First-principles data

Q: What does r²SCAN give for a (1 0 1) slab of Ga2Co4Mn2C in I4/mmm (4.2 Å film)?
A: The density of states within about 0.2 eV of the Fermi level is 0.583 states/eV per atom, the spin polarisation near the Fermi level is -47.77 % and the largest spin moment on one atom is 3.543 μB.

Q: What does HISS give for a (1 0 0) slab of NiPt4Fe4 in I4/mmm (8.1 Å film)?
A: The density of states within about 0.2 eV of the Fermi level is 0.243 states/eV per atom, the spin polarisation near the Fermi level is 10.68 % and the largest spin moment on one atom is 3.463 μB.

Task: estimate the r2SCAN+SOC result for a (0001) slab of Pt3Ca4 in R-3m (7.9 Å film).
Answer: density of states within about 0.2 eV of the Fermi level 0.228 states/eV per atom

Task: estimate the r²SCAN result for the (11-20) surface of BaGeAs in P-6m2 (4.6 Å film).
Answer: density of states within about 0.2 eV of the Fermi level 0.396 states/eV per atom

Task: estimate the GGA-PBEsol result for a (0 0 1) slab of manganese diantimonide in Pa-3 (12.9 Å film).
Answer: density of states within about 0.2 eV of the Fermi level 0.715 states/eV per atom, spin polarisation near the Fermi level -25.08 % and largest spin moment on one atom 2.734 μB

Task: estimate the r²SCAN result for a (1 1 0) slab of PdTa5 in P4/mmm (7.0 Å film).
Answer: density of states within about 0.2 eV of the Fermi level 1.189 states/eV per atom

Task: estimate the HSE result for the (100) surface of Mg4PdAl in I422 (6.7 Å film) (remark: doubtful).
Answer: density of states within about 0.2 eV of the Fermi level 0.328 states/eV per atom

Task: estimate the mBEEF result for the (110) surface of AgCu2 in I4/mmm (3.8 Å film).
Answer: density of states within about 0.2 eV of the Fermi level 0.321 states/eV per atom

Q: What does LDA give for a (1 1 0) slab of Sc2SbTe in P4/mmm (5.8 Å film)?
A: The density of states within about 0.2 eV of the Fermi level is 0.653 states/eV per atom.

Q: What does r²SCAN give for ZnCo2ScGe2 in P-3m1?
A: The density of states within about 0.2 eV of the Fermi level is 0.558 states/eV per atom.

Q: What does HISS give for Ga4Ag2Sc3 in C2/m?
A: The density of states within about 0.2 eV of the Fermi level is 0.389 states/eV per atom.

Q: What does HSE give for a (100)-oriented slab of CoRh2Se6 (about 9 Å thick (on the ordered crystal's own axes), with S for the outermost Se) (remark: doubtful: the average over energy may be far from the value at the Fermi level itself, and can even change the other way)?
A: The density of states within about 0.2 eV of the Fermi level is 0.542 states/eV per atom.

Q: What does HSE give for a (10-11) slab of Sn4CuNi2 in R-3m (3.6 Å film)?
A: The density of states within about 0.2 eV of the Fermi level is 0.461 states/eV per atom.

Task: estimate the r2SCAN+SOC result for a (1 0 0) slab of Nb3Hf2C2N3 in C2/m (9.2 Å film).
Answer: density of states within about 0.2 eV of the Fermi level 0.489 states/eV per atom

Task: estimate the WC result for ScNi2Ga in Fm-3m.
Answer: density of states within about 0.2 eV of the Fermi level 0.602 states/eV per atom and mean Fermi velocity 4.758 10⁵ m/s

Task: estimate the HSE result for the (100) surface of Nb8Co in I4/mmm (4.8 Å film).
Answer: density of states within about 0.2 eV of the Fermi level 0.611 states/eV per atom, spin polarisation near the Fermi level -1.26 % and largest spin moment on one atom 1.896 μB